{"compound": "vacuum-separated ZrO2 (101) slab containing 6 cation planes and constructed from the tetragonal structure (space group P42/nmc)", "system": "orientation given for a 3.6 × 3.6 × 5.2 Å bulk cell, uncapped, calcium doping in the outermost cation plane, 1 Ca in place of Zr with 1 oxygen vacancy per 45 Å² cell", "method": "LDA on r2SCAN+rVV10 geometries", "remark": "the same calculation in r2SCAN+rVV10 missed its lab check; the doped film is only metastable with the dopants in the middle; includes a rearrangement of a face with the dopants in the middle", "segregation energy of Ca from the film's middle, negative if favorable [eV per Ca]": -1.494}